[r²SCAN+rVV10] BaAu2Se2 (I41/amd): energy offset between the first and second valence bands = 0.00 eV
[r²SCAN+rVV10] Fr2Tl3Br5 (C2/m): energy offset between the first and second valence bands = 0.11 eV
[r²SCAN+rVV10] C10H18O4S2 (P21/c): energy offset between the first and second valence bands = 0.00 eV
[r²SCAN+rVV10] Cs2Ag3Br5 (C2/m): energy offset between the first and second valence bands = 0.09 eV
[r²SCAN+rVV10] Ag2CuVTe4 (P-42m): energy offset between the first and second valence bands = 0.05 eV
[r²SCAN+rVV10] Rb2ReOCl5 (I4mm): energy offset between the first and second valence bands = 1.72 eV
[r²SCAN+rVV10] Cs2HgCl2F2 (I4/mmm): energy offset between the first and second valence bands = 0.39 eV
[r²SCAN] K3LaSb2O6 (P-3m1): energy offset between the first and second valence bands = 0.45 eV
[r²SCAN+rVV10] C16H17ClO4 (P-1): energy offset between the first and second valence bands = 0.00 eV
[r²SCAN+rVV10] RbLi2VSe4 (I-42m): energy offset between the first and second valence bands = 0.02 eV
[r²SCAN+rVV10] C10H16Cl4N6Pd (P-1): energy offset between the first and second valence bands = 0.05 eV
[r²SCAN+rVV10] C6H9N2O5P (Cc): energy offset between the first and second valence bands = 0.00 eV